Simulation summary

Q: What does r2SCAN give for NbOF₃ (P2₁2₁2₁)?
A: The position of the strongest infrared absorption band is 668 cm⁻¹, the IR intensity of the most intense mode is 553 km/mol, the ΣI_IR is 4215 km/mol and the highest polar LO phonon frequency is 1008 cm⁻¹.